Calculated properties

compound; case; method; remark; net s spin on the atom (in its PAW sphere) [electrons]; net p spin on the atom (in its PAW sphere) [electrons]; net d spin on the atom (in its PAW sphere) [electrons]
amorphous InGaZnO4; "In atom (neighbours O at 2.09, 2.10, 2.18, 2.18 and 2.21 Å; nearest metal Zn at 3.26 Å; 4.86 Å from the defect) at an O vacancy (charge +1; the missing O was bonded to 2 In and 1 Ga; nearest metals In at 2.1 Å, In at 2.2 Å, Ga at 3.0 Å, In at 3.2 Å and Ga at 3.5 Å)"; HSE06 on r2SCAN geometries; "a learned potential made the glass; it may ionize in a larger cell; this form is never the stable one in HSE06"; 0.008; 0.005; 0.001
amorphous Ga2O3; "Ga atom (neighbours O at 1.93, 1.97 and 1.98 Å; nearest metal Ga at 2.84 Å; 1.6 Å from the defect) with the most spin in its sphere at an O vacancy (charge +1; the missing O was bonded to 3 Ga; nearest metals Ga at 1.6 Å, Ga at 2.8 Å, Ga at 2.9 Å, Ga at 3.2 Å and Ga at 3.3 Å)"; r2SCAN; "a learned potential made the glass; this form is never the stable one in HSE06"; 0.260; 0.110; -0.001